Simulation summary

Crystal, Symmetry, Functional, Remark, Formation energy [eV atom⁻¹]
Ti3ZnO, P63/mmc, r2SCAN meta-GGA, -, -1.22
RbNaCdS2, I-4m2, r2SCAN meta-GGA, -, -1.12
BaSrTiTe2Se2, P21, r2SCAN meta-GGA, -, -1.70
Ta2Tl, I4/mmm, optB88-vdW, -, 0.39
TaPtGe, P21/m, HSE06 hybrid DFT, -, -0.49
ordered KNa0.5Li0.5ZnTe2, C222, PBEsol+D3, -, -0.77
Hf3S5Te, P31m, vdW-DF-C09, -, -1.72
ordered Zn0.5Cd1.5OS, C2, MACE-MPA-0+D3(BJ) (machine-learned potential), -, -0.97
In5GaAs2Sb4, Cm, r2SCAN meta-GGA, -, -0.27
Pt2AsTe, P-6m2, MACE-MPA-0 (machine-learned potential), -, -0.23
YScPdAg, Amm2, rMS-RPBEl, doubtful: it includes the strain energy of another functional's geometry, -0.59
LiYS2, P-3m1, MS2, -, -1.96
In2GeS, R-3m, DFT-LDA, doubtful: it includes the strain energy of another functional's geometry, -0.19
Sb2O2S, Pnnm, MACE-MPA-0 (machine-learned potential), -, -1.02
Al7P2As5, R3m, DFT-LDA, doubtful: it includes the strain energy of another functional's geometry, -0.50
Li3Au4Zn, P4/mmm, r2SCAN meta-GGA, -, -0.46
NbMoW, Imma, PET-MAD-S 1.6 (machine-learned potential), -, 0.02
Ca6AlPbO2, Fm-3m, MACE-MPA-0 (machine-learned potential), -, -1.47
Ga4NP2As, R3m, HSE06 hybrid DFT, -, -0.28
YRe2Ga2C, P4/mmm, DFT (PBEsol), -, -0.30
RbGeP, R3m, r2SCAN meta-GGA, -, -0.33
Hf2GaC, P63/mmc, MS0, -, -0.78
TaTi2Ni6Al3, Immm, r2SCAN meta-GGA, -, -0.58
KAg2SbSe3S, Cm, PET-MAD-S 1.6 (machine-learned potential), doubtful: it relaxed to a cell whose proportions differ from the given one's by over 8%, -0.47